Computed values

Hf migration along the Ti-terminated Ir(111)/TiN(111) coincidence interface, commensurate 16:13 interface supercell, rotated 13.9°, TiN strained 0.8%/0.8%; RPBE (remark: the same calculation in r2SCAN missed its lab check; an idealized interface; metastable, as the host can rebuild around the defect); energy barrier for migration along [-101] of the pair formed by Hf on an Ir site and an Ir vacancy 2.50 eV; energy barrier for migration along [1-21] of the pair formed by Hf on an Ir site and an Ir vacancy 2.50 eV